a Si dangling bond (backed by two Si and one O) near the interface of HfSiO4 on Si(001), 0.6 Å into the Si from interface 2, the lower (001) face of Si against HfSiO4, total charge 0, reaction: Si-H → bare Si + H in a nearby bond
functional: DFT-HSE06
remark: one path at one site in one model; this method missed its lab check
energy barrier from the initial state to the transition state: 2.75 eV

three-coordinated Ge defect (2 × Ge, 1 × O neighbors) near the interface of Ge(001) with GeO2, 0.9 Å into the Ge from interface 1, total charge 0, reaction: Ge-H → bare Ge + H in a nearby bond
functional: DFT-HSE06
remark: one path at one site in one model; not checked against measurements
energy barrier from the initial state to the transition state: 1.98 eV
activation energy of the reverse reaction: 0.65 eV
energy difference between final and initial states, E_f − Ei: 1.33 eV

near-interface N dangling bond back-bonded to two Si for Si3N4 on polar GaN faces, 5.2 Å into the amorphous Si3N4 from interface 1, the Ga face, (0001), of GaN against Si3N4, total charge 0, reaction: N• + H2 → N-H + H
functional: r²SCAN+rVV10
remark: one path at one site in one model; not checked against measurements
energy barrier from the initial state to the transition state: 0.60 eV
activation energy of the reverse reaction: 0.73 eV
energy difference between final and initial states, E_f − Ei: -0.13 eV

N vacancy in the near-interface region of Si3N4 on polar-face Al0.25Ga0.75N, 5.9 Å into the Al0.25Ga0.75N from interface 2, the N face, (000-1), of Al0.25Ga0.75N against Si3N4, total charge +2, reaction: H in the N vacancy → the vacancy + H on a nearby anion
functional: DFT-r2SCAN
remark: one path at one site in one model; not checked against measurements
energy barrier from the initial state to the transition state: 2.23 eV
activation energy of the reverse reaction: 1.79 eV
energy difference between final and initial states, E_f − Ei: 0.43 eV

near-interface C dangling bond with three Si back-bonds at SiO2 on both polar faces of 4H-SiC, in model 2, 0.8 Å into the 4H-SiC from interface 2, the C face, (000-1), of 4H-SiC against SiO2, total charge 0, reaction: C• + H2 → C-H + H
functional: HISS
remark: one path at one site in one model; the same calculation in HSE06 missed its lab check
energy barrier from the initial state to the transition state: 0.49 eV
activation energy of the reverse reaction: 0.53 eV
energy difference between final and initial states, E_f − Ei: -0.04 eV

Si DB with N_2O backbonding near the Si4O5N2/Si(001) interface, 1.9 Å into the amorphous Si4O5N2 from interface 1, total charge 0, reaction: Si-H + H′2 → Si-H′ + HH′
functional: DFT-r2SCAN
remark: one path at one site in one model; not checked against measurements
energy barrier from the initial state to the transition state: 2.73 eV
activation energy of the reverse reaction: 2.74 eV
energy difference between final and initial states, E_f − Ei: -0.01 eV

an O vacancy near the interface of monoclinic HfO2(001) on amorphous SiO2, 1.5 Å into the monoclinic HfO2 from interface 1, total charge 0, reaction: the O vacancy + H2 → 2 H on its cations
functional: DFT-HSE06
remark: one path at one site in one model; the H2 is bound to the site; the start is hardly a minimum; not checked against measurements
energy barrier from the initial state to the transition state: 0.01 eV
energy difference between final and initial states, E_f − Ei: -1.37 eV

Ga DB (As_2O back-bonded) near Al2O3/GaAs(001) with Ga termination, 0.5 Å into the GaAs from interface 2, the lower cation-terminated (001) face of GaAs against Al2O3, total charge 0, reaction: Ga• + HF → Ga-F + H
functional: LC-ωPBE
remark: one path at one site in one model; the released atom ends up bonded, not free; not checked against measurements
energy barrier from the initial state to the transition state: 0.12 eV
activation energy of the reverse reaction: 1.19 eV
energy difference between final and initial states, E_f − Ei: -1.07 eV

O vacancy near the amorphous HfO2/amorphous In3GaZn2O8 interface, 0.1 Å into the amorphous HfO2 from interface 1, total charge +1, reaction: H in the O vacancy → the vacancy + H on a nearby anion
functional: HISS
remark: one path at one site in one model; not checked against measurements
energy barrier from the initial state to the transition state: 1.53 eV

a regular Zn-O bond near the interface of amorphous SiO2 on amorphous InGaZnO4 (model 2), 0.1 Å into the amorphous SiO2 from interface 1, total charge 0, reaction: Zn-O + H2O → Zn-OH + H-O
functional: DFT-HSE06
remark: one path at one site in one model; not checked against measurements
energy barrier from the initial state to the transition state: 0.04 eV
activation energy of the reverse reaction: 0.66 eV
energy difference between final and initial states, E_f − Ei: -0.63 eV

intact In–O bond near the amorphous HfO2/amorphous InGaZn4O7 interface, 0.7 Å into the amorphous InGaZn4O7 from interface 2, total charge 0, reaction: among the atoms of In-O + H2O, a step that breaks Zn-O, O-Hf, Hf-O, Hf-O and O-H and forms In-O, Zn-O, Hf-O and O-H
functional: DFT-r2SCAN
remark: one path at one site in one model; a more direct path may be much lower; not checked against measurements
energy barrier from the initial state to the transition state: 0.47 eV
activation energy of the reverse reaction: 0.45 eV

O vacancy near the amorphous Al2O3/amorphous InGaZn4O7 interface, 2.1 Å into the amorphous Al2O3 from interface 2, total charge +2, reaction: H in the O vacancy + H on a nearby anion → the vacancy + H2
functional: DFT-HSE06
remark: one path at one site in one model; not checked against measurements
energy barrier from the initial state to the transition state: 1.42 eV